Calculated properties

dissociation of adsorbed CH3CO into CH3C* and O* on Al-terminated NiAl(100) | RPBE//rev-vdW-DF2 (remark: not checked against measurements) | reaction energy with each species adsorbed separately -0.86 eV
Si0.5Ge0.5(100)-2×1 passivated with one chlorine atom per dimer atom, one impact of a neutral 5 eV H atom, 0° incidence, line of flight 0.53 Å from Cl located 2.0 Å above the top and 1.22 Å from Ge located at the top, surface temperature 0 K, depths relative to the host's highest atom, below positive | r2SCAN molecular dynamics (remark: one trajectory, not a mean) | net potential-energy increase ΔEp after 0.3 fs -0.02 eV | net potential-energy increase ΔEp after 2.3 fs 0.00 eV | net potential-energy increase ΔEp after 4.4 fs 0.08 eV | net potential-energy increase ΔEp after 6.4 fs 0.89 eV | net potential-energy increase ΔEp after 7.5 fs 3.41 eV | net potential-energy increase ΔEp after 9.3 fs 0.37 eV
interstitial C near the interface of nitrided SiO2 on the polar faces of 4H-SiC, 5.4 Å into the 4H-SiC from interface 2, the C face, (000-1), of 4H-SiC against nitrided SiO2, bonded to 1 C + 2 Si at charge +2, bonded to 4 Si at charge -2 | TASK (remark: one site in one model; the same calculation in HSE06 missed its lab check) | position of the +2/+1 charge transition level relative to the valence-band maximum of 4H-SiC 0.61 eV | position of the +1/0 charge transition level relative to the valence-band maximum of 4H-SiC 1.28 eV | position of the 0/-1 charge transition level relative to the valence-band maximum of 4H-SiC 2.48 eV
Hf2Si2O5N2 (amorphous), reaction Si-O + H2 → Si-H + H-O of one molecule with one Si-O bond, one 1.61 Å Si–O bond chosen for a low transition state, attacked Si bonded to 3 O and 1 N, leaving O bonded to 1 Si and 1 Hf at 97° to the bond | r2SCAN on r2SCAN+rVV10 geometries (remark: barely checked against measurements; a learned potential made the glass; other bonds change too; probably about 0.2 eV too low, to judge by coupled cluster on molecules; the search is unsure in glasses with a metal; includes the molecule's move from another atom, where it may react more easily; the attacked bond doesn't fully break; a higher saddle may lie on the way) | Ea (from the molecule's lowest state next to the bond) 0.83 eV
rutile GeO2 (P42/mnm), N on O's site, charge -1, C2v symmetry, local vibrational mode: the only one | PBEsol at r2SCAN's lattice (remark: its lab check passed, but had no case like this) | harmonic vibrational frequency 979 1/cm
monoclinic ZrO2 (P21/c), C on O's site next to Si on Zr's site, charge -1, spin 1/2, on the O site with 4 Zr at a mean 2.21 Å, about C1 symmetry, nucleus: Zr with 6 O at 2.07 to 2.31 Å and 1 C at 2.57 Å, 2.57 Å from the atom with the most spin | HSE (remark: this charge is never the stable one) | e²qQ/h (⁹¹Zr) -30.6 MHz | η 0.23 | Voronoi spin population of the atom 0.017 electrons | spin-up minus spin-down s occupation in the atom's PAW sphere 0.002 electrons | site-projected net spin of p character (PAW sphere) 0.001 electrons | d-orbital spin population in the atom's PAW sphere 0.006 electrons
freestanding HfO2 membrane with (010) faces and 2 cation layers, derived from the polar oIII polymorph (Pca2_1), bare slab, in-plane cell relaxed, areas taken before relaxation, polar axis [001] | r2SCAN+rVV10 (remark: not checked against measurements; the film left that phase as it relaxed, and what it became depends on the search) | slab energy in excess of the bulk crystal divided by the total area of both surfaces 1.082 J m-2 | energy measured from that of the bulk P21/c monoclinic structure 933.7 meV per cation
4H-SiC (P63mc), Cr on C's site, 4H polytype, quasi-cubic (k) C site, neutral, 2 unpaired electrons, Cr relaxed off the site, like an interstitial beside a vacancy, 1e20 defects/cm³ | r2SCAN + T-matrix and Boltzmann transport (remark: this method missed its lab check; leaves out scattering by the defect's spin or reorientation) | average inverse phonon lifetime due to defects at 2 THz 0.64 ns⁻¹ | average inverse phonon lifetime due to defects at 3 THz 4.2 ns⁻¹ | average inverse phonon lifetime due to defects at 4 THz 23 ns⁻¹ | average inverse phonon lifetime due to defects at 6 THz 360 ns⁻¹ | average inverse phonon lifetime due to defects at 8 THz 210 ns⁻¹ | average inverse phonon lifetime due to defects at 12 THz 170 ns⁻¹
hafnium zirconate (HfZrO4) (Pc, monoclinic), Mg on the Hf site paired with Y on the Zr site, polar o-phase, (001) planes stacked Hf/Zr/Hf/Zr, q = -1 | r²SCAN | q_Bader(O) for one atom 3.9 Å from the defect center -1.39 e | q_Bader(O) for one atom 4.1 Å from the defect center -1.34 e
intermediate of the gas-phase protolysis Ti(CH3)2Cp2 + HI → Ti(CH3)Cp2I + CH4, spin singlet, having only the reactant's Ti-C and the product's H-C among the reacting bonds | PBE0-D3(BJ)//ωB97X-D3(BJ) (remark: not checked against measurements) | relative enthalpy at 298 K (vs. separated reactants) -51.7 kJ/mol
tin at a Σ7 (0001) twist boundary in hexagonal close-packed ruthenium, substitutional solute on the Ru site, 0.75 atoms nm⁻² | PBEsol + Landauer transport (remark: the same calculation in r2SCAN missed its lab check on pure metals' clean boundaries; may not be converged) | additional specific resistance due to the solute 0.062 fΩ m² | AR 0.687 fΩ m² | 1 − T̄ (T̄ = mean electron transmission probability) 53.5 % | area-normalized Landauer conductance 0.7792 ×10¹⁵ S/m²
α-cristobalite SiO2(101) with 4.9 single silanols per nm², reaction O-Sn(NMe2)3* + H2 → O-SnH(NMe2)2* + HNMe2 (co-reactant's ligand exchange; following O-H* + Sn(NMe2)4 → O-Sn(NMe2)3* + HNMe2; the grafted Sn is bonded to one O of the surface), 1.63 nm² cell | r2SCAN+rVV10 | newly formed Sn–H bond distance in the final state 1.71 Å
As2Se3 (amorphous), reaction As-Se + NH3 → As-NH2 + H-Se of one molecule with one As-Se bond, at one 2.43 Å bond picked for a low transition state and for a low product, with the attacked As bonded to 3 Se, and the leaving Se to 2 As at an angle of 91° to the bond, in the product | r2SCAN+rVV10 (remark: a learned potential made the glass) | Bader charge on the attacked As atom 0.87 e | Bader charge on the leaving Se atom -0.09 e | Bader charge on the N atom of the molecule -1.32 e | Bader effective charge of the H atom that undergoes transfer -0.06 e
the aqueous cleavage of the Ga-O bond of Ga(OH)2(H2O)-OSn(OH)3 (a cluster model of an oxide of In, Ga, Zn or Sn, such as IGZO or ITO) by HF2⁻, 3 further explicit waters, etchant at 1 mol/L, a path on which the metal first binds the new group | PBE0-D3(BJ)/SMD//B3LYP-D4 (remark: this method missed its lab check; includes the metal's uptake of water; the metal may hold too few waters; forms with a further bridge, which can be much lower, were left out) | ΔG of the first intermediate (bond unbroken, new non-aqua ligand on the metal) vs. separated reactants at 25 °C -63.2 kJ/mol | ΔG_TS2 (Ga-F bond forming + H transfer, T = 25 °C, relative to the free reactants) -67.8 kJ/mol | Gibbs free energy of the second intermediate (bond intact, new non-water ligand on the metal) relative to the separated reactants at 25 °C -86.7 kJ/mol | ΔG(separated reactants → Ga-O cleavage TS3) at 25 °C -59.2 kJ/mol
gas-phase dissociative electron attachment e⁻ + InBr3(OMe2) → InBr2(OMe2) + Br⁻ | CCSD(T)//ωB97X-D3(BJ) (remark: not checked against measurements) | thermochemical threshold Eth(0 K) 0.18 eV
gaseous TaF5(thf), name: pentafluoro(tetrahydrofuran)tantalum | binary-encounter-Bethe (BEB) theory on G0W0 levels//ωB97X-D3(BJ) (remark: not checked against measurements) | maximum total electron-impact ionization cross section 21.1 Å² | electron energy at the ionization cross section maximum 98 eV
amorphous ternary oxide containing gallium and zinc in a mole ratio of 2 to 1, Ga atom (bonded to 4 O; 3.21 Å from the defect) at an O vacancy holding two H (charge 0; as two H on metals; the missing O was bonded to 2 Ga and 1 Zn; nearest metals Ga at 1.7 Å, Ga at 1.9 Å, Zn at 2.0 Å, Zn at 3.0 Å and Ga at 3.1 Å) | HSE06 on r2SCAN geometries (remark: such values missed their lab check; a learned potential made the glass) | C_Q(⁷¹Ga) -13.1 MHz
monoclinic gallia, Hf on the Ga site paired with a vacant Ga site, at Ga sites with 4 O neighbors (average 1.84 Å) and 4 O neighbors (average 1.84 Å), spin moment 2 μB in the +2 charge state and 1 μB in the +1 charge state | DD-r2SCAN + one-dimensional multiphonon theory with HSE06 coupling (remark: one charge is never the lowest (negative U); the pair isn't bound at some charges; the carrier changes its orbital on the way; one vibration describes it poorly; the host also self-traps holes; from an extrapolated curve; other routes probably dominate; the repulsion is overstated; such values missed their lab check badly, and real capture can be far faster) | direct multiphonon hole capture cross-section at room temperature, charge state +1 9.3e-21 cm²
monoclinic BiSbTe3 (P2/m, monoclinic), Zn on the Bi site, chemically ordered alloy, growth conditions giving the lowest formation energy, Δμ(Zn) = -1.07 eV, Δμ(Bi) = -0.67 eV with respect to elemental Zn and Bi | r2SCAN+rVV10 with HSE06 band edges (remark: an unsure finite-size correction; not checked against measurements) | defect formation energy at the valence band maximum (q = +1) 1.29 eV | defect formation energy at the valence band maximum (q = -1) 0.68 eV | formation energy for EF in the middle of the band gap 0.38 eV
Si vacancy near the interface of pseudomorphic Si0.5Ge0.5 on Si(001), 4.8 Å into the Si from interface 1, at a site bonded to 4 Si | HSE (remark: one site in one model; this method missed its lab check) | isotropic HFCC (29Si) of the atom with the largest spin population, charge state -1 -303.7 MHz
bare Pt(111) slab, Cl atom (bonded to 3 Pt of the surface; one of 2 alike) of reacted Cl2 (split into 2 × Cl (on Pt)), surface concentration Γ = 0.94 nm⁻² | r2SCAN ΔSCF on r2SCAN+rVV10 geometries (remark: not checked against measurements; other products may be lower) | Cl 2p3/2 XPS BE shift (ref. Cl bonded to Cl in Cl2 gas, adsorbate-free surface WF added) -3.76 eV | Cl 2p3/2 core-level shift in the initial-state approximation (referenced to Cl bonded to Cl in gas-phase Cl2, with the pre-adsorption work function added) 0.50 eV | final-state part of ΔBE(Cl 2p3/2) vs. Cl bonded to Cl in Cl2(g) (work function Φ of the adsorbate-free surface added) -4.26 eV
amorphous ternary oxide containing indium and gallium in a mole ratio of 2 to 1, O atom (bonded to 4 In; 3.56 Å from the defect) at an O vacancy (charge +2; the missing O was bonded to 2 In and 1 Ga; nearest metals Ga at 2.0 Å, In at 2.0 Å, In at 2.5 Å, In at 3.4 Å and In at 3.4 Å) | HSE06 on r2SCAN geometries (remark: such values missed their lab check; a learned potential made the glass) | electric quadrupole coupling constant C_Q of the O-17 nucleus -2.92 MHz
substitutional Sn on Cu sites at the θ-CuAl2 (112)[1-10] symmetric tilt boundary, 1.21 solute atoms/nm² | r2SCAN + Landauer transport (remark: this method missed its lab check on pure metals' clean boundaries; may include another fault beside the boundary; a lower structure may exist; may not be converged) | additional specific resistance due to the solute 0.064 fΩ m² | AR 0.652 fΩ m² | 1 − T̄ (T̄ = mean electron transmission probability) 39.3 % | area-normalized Landauer conductance 0.6034 ×10¹⁵ S/m²
single Cl atom inserted into amorphous Al60Ti40, in one cell, at the most stable site, with nearby atoms Ti 2.34, Ti 2.34, Ti 2.45, Ti 2.63, Al 2.66 Å away, without zero-point energy | PBEsol on rescaled r2SCAN geometries (remark: not checked against measurements; a most stable site has a host atom moved to another place, and a lower one may have been missed; a learned potential made the glass) | energy of solution per solute atom at the most favorable site with respect to gas-phase Cl2 -0.78 eV